Calculated properties

* Mg₃Au₇ (#12): r2SCAN number of 5d electrons per gold atom in filled states 9.8, barycentre of the filled part of the Au 5d band referenced to the Fermi energy -4.84 eV
* Li₂YbVF₈ (#82): r2SCAN+U shifted to the HSE06 gap direct optical absorption onset E_onset at 1 μm⁻¹ 4.21 eV, theoretical absorption onset relative to the band gap 0.02 eV, direct optical absorption onset E_onset at 10 μm⁻¹ 4.21 eV, α_dir(589 nm) 0.00 per μm, ideal solar cell efficiency for a 0.5 μm thick absorber with direct absorption only 0.0 %